At the PET-MAD-S 1.6 (machine-learned potential) level, a (110) slab of cubic GaAgScLa (F-43m) (7.6 Å slab) shows a surface energy σ of 1.0 J/m².
According to r²SCAN+SOC, a (010) slab of monoclinic AgPdSr2 (P2_1/m) (6.9 Å slab) (remark: doubtful: it includes the strain energy of another functional's geometry) has a surface energy σ of 0.7 J/m².
At the SevenNet-0 (machine-learned potential) level, the (111) surface of Te (Pm-3m) (10.9 Å film) (remark: doubtful: the cells may differ in a second way, such as a distortion that only some of them made, so their differences needn't come from the stated change) shows a surface energy σ of 0.1 J/m².
According to MACE-MPA-0 (machine-learned potential), a (110) slab of tetragonal Ni5Sc4Sr (P4/mmm) (4.5 Å slab) has a surface energy σ of 0.8 J/m².
At the DFT-r2SCAN level, a (11-20) slab of rhombohedral CoIr2Ru2 (R3m) (6.7 Å slab) (remark: doubtful) shows a surface energy σ of 2.9 J/m².
According to DFT (LDA), a (001) slab of monoclinic YP5 (P2_1/m) (5.2 Å slab) (remark: doubtful: it includes the strain energy of another functional's geometry) has a surface energy σ of 1.1 J/m².
According to DFT-r2SCAN, the (010) surface of LaPTe (Pnma) (10.1 Å film) has a surface energy σ of 0.8 J/m².
At the DFT-HSE06 level, a (100) slab of tetragonal ThAsS (P4/nmm) (9.9 Å slab) (remark: doubtful: it includes the strain energy of another functional's geometry) shows a surface energy σ of 1.0 J/m².